DFT results

According to r2SCAN meta-GGA, an O atom (neighbours In at 2.02 Å (which has 5 O), In at 2.16 Å (5 O), In at 2.25 Å (5 O); 2.64 Å from the defect) at an O vacancy (charge +1; the missing O was bonded to 3 In and 1 Ga; nearest metals In at 2.1 Å, In at 2.3 Å, Ga at 2.7 Å, In at 2.8 Å and In at 3.6 Å) in a-InGaZnO4 cooled at a rate of 270 × 10¹² K/s (remark: not checked against measurements; a learned potential made the glass; it may ionize in a larger cell; this form is never the stable one in HSE06) has a ¹⁷O a_iso of -88.0 MHz, a smallest-magnitude principal component of the oxygen-17 hyperfine interaction of -76.0 MHz, an intermediate-magnitude principal component of the oxygen-17 hyperfine interaction of -77.0 MHz and a largest-magnitude ¹⁷O A-tensor principal component of -109 MHz.